TiPd2Zn2In (space group P-3m1, no. 164) was studied in r2SCAN meta-GGA, where its Ti-site Vzz equals -3.47 ×10²¹ V/m², its ηQ(Ti) equals 0.03, its magnitude of the Ti quadrupole coupling constant equals 20.7 MHz, its highest NQR transition frequency for Ti equals 4.44 MHz, its Pd-site Vzz equals 4.84 ×10²¹ V/m² and its ηQ(Pd) equals 0.02. ScFe2Ge2 (space group I4/mmm) was studied in r2SCAN meta-GGA, where its Sc-site Vzz equals -0.08 ×10²¹ V/m², its ηQ(Sc) equals 0.00, its magnitude of the Sc quadrupole coupling constant equals 0.402 MHz, its highest NQR transition frequency for Sc equals 0.086 MHz, its Fe-site Vzz equals 1.34 ×10²¹ V/m² and its ηQ(Fe) equals 0.00. Ag2ZnSnTe3S (space group Cm, no. 8) was studied in r²SCAN+rVV10, where its Ag-site Vzz equals -4.71 ×10²¹ V/m², its ηQ(Ag) equals 0.47, its Zn-site Vzz equals -1.64 ×10²¹ V/m², its ηQ(Zn) equals 0.46, its magnitude of the Zn quadrupole coupling constant equals 4.83 MHz and its highest NQR transition frequency for Zn equals 1.39 MHz. Within r2SCAN meta-GGA, CaY2Pd (space group P4/mmm, no. 123) is found to have a Pd-site Vzz of 0.43 ×10²¹ V/m², a ηQ(Pd) of 0.00, a magnitude of the Pd quadrupole coupling constant of 6.89 MHz and a highest NQR transition frequency for Pd of 2.07 MHz.